{"formula": "trigonal Mg3W4Se4S4Cl6", "sg": "P3", "xc": "r²SCAN+rVV10", "theoretical smallest direct gap [eV]": 1.94}
{"formula": "V4Mo3Tc", "sg": "Pmmm", "case": "(010) surface", "xc": "r2SCAN", "specific surface energy [J m⁻²]": 2.97}